Calculated properties

* amorphous InGaZnO4 of low density (5.24 g/cm³), In atom (bonded to 5 O at 2.07 to 2.20 Å), defect-free, quenched sample 7: r2SCAN with semicore states (remark: such values missed their lab check, which had only other elements; a learned potential made the glass) quadrupole coupling C_Q of ¹¹⁵In -102 MHz